DFT results

## single-layer Ga2Se3 with an α-In2Se3-type structure, at +1% biaxial strain, uniform polarization reversal at fixed lattice, starting with the fourfold metal below and sixfold above, s is the path length over all atoms
r2SCAN+rVV10 results
remark: not checked against measurements
electrostatic potential step at s = 0.29 Å (vacuum above minus below): -1.23 V
electrostatic potential step at s = 0.5 Å (vacuum above minus below): -1.16 V
electrostatic potential step at s = 0.74 Å (vacuum above minus below): -1.03 V
electrostatic potential step at s = 0.98 Å (vacuum above minus below): -0.89 V
electrostatic potential step at s = 1.23 Å (vacuum above minus below): -0.69 V
electrostatic potential step at s = 1.59 Å (vacuum above minus below): -0.46 V